{"formula": "GaAlSbSe", "sg": "P3̄m1", "case": "orbitals: Al Ga Sb Se", "xc": "r²SCAN+rVV10", "Se s contribution to the DOS at the Fermi level of the freestanding layer [%]": 1, "relative Se p orbital weight at the Fermi energy of a free-standing single layer [%]": 2}